Calculated properties

Crystal	Symmetry	Theory	Result
CuRb2HCl6	I4/mmm	r2SCAN+rVV10	mean Bader basin volume (Rb) 27.5 Å³; mean Bader basin volume (Cu) 10.5 Å³; mean Bader basin volume (H) 2.4 Å³; mean Bader basin volume (Cl) 28.9 Å³
Ba$_{2}$PtAuAl$_{4}$	#38	r²SCAN	mean Bader basin volume (Ba) 29.3 Å³; mean Bader basin volume (Pt) 39.4 Å³; mean Bader basin volume (Au) 37.4 Å³; mean Bader basin volume (Al) 16.0 Å³
La$_{2}$RhGe$_{3}$	#69	r²SCAN	mean Bader basin volume (La) 22.5 Å³; mean Bader basin volume (Rh) 24.0 Å³; mean Bader basin volume (Ge) 22.9 Å³
La$_{12}$Ru$_{6}$Sn	#204	r²SCAN	mean Bader basin volume (La) 27.6 Å³; mean Bader basin volume (Ru) 26.4 Å³; mean Bader basin volume (Sn) 49.9 Å³
ordered Zr$_{0.5}$Ti$_{0.5}$Al	#123	r²SCAN	mean Bader basin volume (Zr) 17.1 Å³; mean Bader basin volume (Ti) 13.4 Å³; mean Bader basin volume (Al) 20.1 Å³
Mg$_{14}$MnSb	#187	r²SCAN	mean Bader basin volume (Mg) 13.4 Å³; mean Bader basin volume (Mn) 56.7 Å³; mean Bader basin volume (Sb) 50.3 Å³
BaAg$_{6}$Zn$_{2}$	#123	r²SCAN	mean Bader basin volume (Ba) 27.2 Å³; mean Bader basin volume (Ag) 20.0 Å³; mean Bader basin volume (Zn) 19.4 Å³
K$_{2}$Mg(CO$_{3}$)$_{2}$ (potassium magnesium carbonate)	#166	r²SCAN	mean Bader basin volume (K) 17.0 Å³; mean Bader basin volume (Mg) 4.7 Å³; mean Bader basin volume (C) 3.2 Å³; mean Bader basin volume (O) 14.4 Å³